Calculated properties

FeMnB (Ima2) by DFT-PBEsol → volume per atom 8.5 Å^3/atom